First-principles data

NbTe4 (niobium tetratelluride) (C2/c), Fe substituting for Nb, 1 out of 6 / r2SCAN (remark: doubtful: it includes the strain energy of another functional's geometry) / substitution energy E_sub: 2.47 eV
Co3Pd2Ni3(11-20) surface (R3m), 5.1 Å thick layer / r2SCAN+rVV10 / workfunction: 4.52 eV
Ca2LaNi (P4mm) / r2SCAN / lattice parameter along the a axis: 3.586 Å / c-axis length: 9.653 Å / crystallographic density D_x: 3.715 g/cm^3 / average nearest-neighbor distance ⟨d_NN⟩: 3.143 Å / shortest nearest-neighbor distance: 2.930 Å
YAgSe2 (P212121), (001) surface, 20.4 Å film / HSE06 / surface formation energy: 0.45 J m-2